- CaPt4Sn2 (space group P42/mnm): r²SCAN resistivity × MFP, worst axis 30.1 ×10⁻¹⁶ Ω m²
- B2 La2 Mg1 Rh5 (space group P4/mbm, #127): r²SCAN ⟨q_Bader⟩(La) 1.41 e, ⟨q_Bader⟩(Mg) 1.54 e, ⟨q_Bader⟩(Rh) -0.81 e, ⟨q_Bader⟩(B) -0.15 e
- Sm3Cu4Ge4 (space group Immm): r²SCAN 5d-projected electron count per Sm site in the occupied bands 2.3, Sm 5d-band center vs. EF (occupied states) -2.58 eV, 3d-projected electron count per Cu site in the occupied bands 9.7, Cu 3d-band center vs. EF (occupied states) -3.12 eV, 4s-projected electron count per Ge site in the occupied bands 1.4, Ge 4s-band center vs. EF (occupied states) -8.75 eV
- Np3 P4 Rh4 (space group Immm, #71), Np-237 Mossbauer data: r²SCAN average isomer shift relative to NpAl2 7 mm/s